{"compound": "tetragonal silver tetraiodocadmate", "space_group": "I-42m, No. 121", "method": "PET-OMat-S (machine-learned potential)", "lowest zone-centre optic mode frequency (negative when imaginary) [cm-1]": 28.51}
{"compound": "Ti4Cr", "space_group": "I4/m, No. 87", "system": "in the unit cell of V4Cr", "method": "PBEsol", "lowest zone-centre optic mode frequency (negative when imaginary) [cm-1]": 109.5}
{"compound": "Rb2PdF5", "space_group": "P4/mmm, No. 123", "system": "under biaxial strain of -1.2% in the (100) plane", "method": "r2SCAN", "lowest zone-centre optic mode frequency (negative when imaginary) [cm-1]": 62.30}
{"compound": "TiCoGe", "space_group": "P-62m, No. 189", "system": "under biaxial strain of +1.2% in the (0001) plane", "method": "PET-OMat-S (machine-learned potential)", "lowest zone-centre optic mode frequency (negative when imaginary) [cm-1]": 13.45}
{"compound": "CrNi5", "space_group": "F-43m, No. 216", "method": "SevenNet-0 (machine-learned potential)", "remark": "not the ground state", "lowest zone-centre optic mode frequency (negative when imaginary) [cm-1]": -88.95}
{"compound": "ZrTa2C", "space_group": "Cmmm", "system": "+2% biaxial strain in the (001) plane, other dimensions held", "method": "r2SCAN", "lowest zone-centre optic mode frequency (negative when imaginary) [cm-1]": 110.4}
{"compound": "Ti3Au2NiGaAl2", "space_group": "Amm2, No. 38", "method": "PBEsol", "lowest zone-centre optic mode frequency (negative when imaginary) [cm-1]": 73.62}
{"compound": "ZrPtGa", "space_group": "P63/mmc, No. 194", "method": "rev-vdW-DF2", "lowest zone-centre optic mode frequency (negative when imaginary) [cm-1]": 40.08}
{"compound": "CuSn4", "space_group": "Ccce", "system": "-2% uniaxial strain along [010]", "method": "r2SCAN", "lowest zone-centre optic mode frequency (negative when imaginary) [cm-1]": 34.87}
{"compound": "Ag2Cu2TiTe4", "space_group": "I-42m, No. 121", "system": "under biaxial strain of +1.5% in the (001) plane, other dimensions fixed", "method": "HSE06", "lowest zone-centre optic mode frequency (negative when imaginary) [cm-1]": 42.19}
{"compound": "Ta2VC2Si", "space_group": "I4mm, No. 107", "method": "PET-MAD-S 1.6 (machine-learned potential)", "lowest zone-centre optic mode frequency (negative when imaginary) [cm-1]": 78.14}
{"compound": "stannite-type AZTS", "system": "under biaxial strain of +1.5% in the (001) plane, other dimensions fixed", "method": "PBEsol", "lowest zone-centre optic mode frequency (negative when imaginary) [cm-1]": 48.67}
{"compound": "Cu4As", "space_group": "I4/m, No. 87", "method": "HSE06", "lowest zone-centre optic mode frequency (negative when imaginary) [cm-1]": 105.7}
{"compound": "SnHgZn3S3Te2", "space_group": "Cm, No. 8", "method": "HSE06", "lowest zone-centre optic mode frequency (negative when imaginary) [cm-1]": 23.12}
{"compound": "HgSb2Se2Cl2", "space_group": "C2/m, No. 12", "system": "under biaxial strain of +2.4% in the (001) plane", "method": "r2SCAN", "lowest zone-centre optic mode frequency (negative when imaginary) [cm-1]": -53.51}
{"compound": "Cs3F2Br", "space_group": "P-3m1, No. 164", "system": "under biaxial strain of -1.5% in the (10-10) plane", "method": "r2SCAN", "lowest zone-centre optic mode frequency (negative when imaginary) [cm-1]": 41.87, "average ε∞": 2.449, "polarization-averaged long-wavelength refractive index": 1.565}